Simulation summary

r2SCAN+D4 predicts that HClO [P212121] has a density of 1.54 g/cm³ and an energy above competing phases of 174 meV/atom. r2SCAN+U gives MnKO2 [Pmmn, orthorhombic] a density of 3.96 g/cm³.